Simulation summary

trigonal InSiS3 in P-31m, no. 162, ε_biax = -0.5% in the (0001) plane by vdW-DF3-opt2 → volume 22 Å³/atom